[r2SCAN+rVV10] FeCoNi6 [Cmcm]: calculated energy band gap = 0.00 eV
[GAM] Cu2 Hg1 Se1 Sn1 Te3 [Cm, #8], As_Se, 1 in 4 (remark: doubtful: it includes the strain energy of another functional's geometry): substitution energy = 0.93 eV
[r2SCAN] Au1 Sc1, (110) slab, about 14 Å thick, with Mn for the outermost Sc: electron work function = 4.07 eV
[BEEF-vdW] Cu6 Lu1 O8 [I4/mmm, #139], N_O, 1 in 16: electronic density of states near the Fermi level (within about 0.4 eV) = 0.475 states/eV per atom
[LDA] La4Zn4Si3Ge [Imm2] (remark: doubtful: it includes the strain energy of another functional's geometry): enthalpy of mixing ΔH_mix from the P63/mmc end members LaZnSi and LaZnGe = -0.167 meV atom⁻¹
[SevenNet-l3i5 (machine-learned potential)] Cr1 N5 Nb4 [I4/m, #87], (110) surface plane, 9.7 Å film: E_surf = 1.53 J/m2
[r2SCAN+D3(BJ)] Hf1 S4 Zr1 [C2/c, #15], 2D sheet, 2 layers: CBM depth below vacuum = 5.23 eV
[SOGGA] RuO2 [Pa-3], Ag substituting for Ru, 1 in 8: substitution energy = 2.88 eV
[r2SCAN-L] Ga4 Ir1 La2 Pd3 [P-4m2, #115], neutral Pd_i, 30-atom cell: electronic density of states near the Fermi level (within about 0.4 eV) = 0.576 states/eV per atom
[vdW-DF3-opt1] Cs1 F2 [I4/mmm, #139]: electronic density of states near the Fermi level (within about 0.2 eV) = 0.589 states/eV per atom, mean Fermi velocity ⟨v_F⟩ = 3.961 10⁵ m/s
[PET-OMat-S (machine-learned potential)] Al3 Au2 Cu2 In1 Te8 [C2, #5]: E_form = -0.30 eV per atom
[PBEsol+SOC] Ba2SrV2O8 [R-3m], neutral O interstitial, 26-atom cell: total magnetization of the cell = 2 Bohr magnetons, largest single-site spin moment (m_max) = 1.028 Bohr magnetons, magnitude of the largest atomic orbital magnetic moment = 0.001 Bohr magnetons
[HSE06+D3(BJ)] Te1 V2 [P4/nmm, #129], P_Te, 1 in 8: substitution energy = -0.46 eV
[HSE06] Ca1 Ge1 N1 [P4/nmm, #129], neutral V_Ge, 24-atom cell, from the pure elements (remark: doubtful: it includes the strain energy of another functional's geometry): ΔE_f = 2.06 eV
[WC] Cu3 Zr1 [P63/mmc, #194], (0001) surface plane, 6.3 Å film: electron work function = 4.05 eV
[r2SCAN] Pt11 W3 [Pm, #6], neutral V_Pt (site 2 of 6), 28-atom cell, Pt-rich: ΔE_f = 1.58 eV
[HSE06] Ga1 In1 Ir2 [P4/mmm, #123]: calculated energy band gap = 0.00 eV
[r2SCAN+SOC] Ga1 Pd2 Sr1 [C2/m, #12]: electronic density of states near the Fermi level (within about 0.4 eV) = 0.381 states/eV per atom
[r2SCAN] Rb2LiRhH6 [P-3m1], neutral Rh vacancy, 60-atom cell: total magnetization of the cell = 3 Bohr magnetons, largest single-site spin moment (m_max) = 0.342 Bohr magnetons
[r2SCAN] Mo1 N2 Ti1 [P-3m1, #164], P_N, 1 in 18: unit-cell parameter a = 2.892 Å, length of lattice vector c = 5.594 Å, ⟨d⟩ from the doped site to its 6 NNs = 2.302 Å, ΔV_atom/V_atom = 2.999 %
[PBEsol] Ba2 Bi1 Nb1 O6 [C2/m, #12], Sn_Bi, 1 in 4: substitution energy = -0.05 eV
[PBEsol] Mo2 Ta3 W1 [P4/mmm, #123], (110) surface plane, 6.8 Å film: E_surf = 3.14 J/m2
[r2SCAN+rVV10] Al3 Pt2 [P-3m1, #164], Sn_Al (11-fold site), 1 in 27: electronic density of states near the Fermi level (within about 0.4 eV) = 0.170 states/eV per atom
[r2SCAN+rVV10] CsKIn2I4 [P2/m], neutral In vacancy (site 1 of 2), 32-atom cell, from the pure elements: ΔE_f = 0.93 eV
[HSE06] Pd5 Te2 [C2/m, #12], (001) surface plane, 11.8 Å film (remark: doubtful: a label or description may not fit the structure that was computed): electronic density of states near the Fermi level (within about 0.2 eV) = 0.408 states/eV per atom
[PBEsol+DMFT] Ni1 Sc3 Zn2 [Cmmm, #65]: largest lasting magnetic moment of any d shell in the paramagnetic regime = 0.059 Bohr magnetons, highest instantaneous on-site magnetic moment of the d electrons = 1.020 Bohr magnetons, m*/m_band = 1.047
[vdW-DF3-opt2] Al6 Ti1 [C2/m, #12], neutral V_Ti, 56-atom cell, Ti-rich (remark: doubtful: it includes the strain energy of another functional's geometry): ΔE_f = 1.67 eV
[HSE06] As2 P2 Pd2 Sr1 [Immm, #71]: compression modulus = 87 GPa
[PBEsol] Al3 Ga2 N5 [I-4m2, #119], Sn_Al (site 1 of 2), 1 in 15: substitution energy = 4.89 eV
[OFR2] Cd1 Zr3 [Fmmm, #69]: electronic density of states near the Fermi level (within about 0.4 eV) = 0.958 states/eV per atom
[r2SCAN] FrGaSSe [P-1], (100) surface, 11.1 Å film: ionization energy = 5.39 eV
[SevenNet-l3i5 (machine-learned potential)] Ir1 La1 Rh1 Sb2 [P4/nmm, #129]: lowest optical-branch frequency at the BZ center (negative for an imaginary mode) = 19.81 cm⁻¹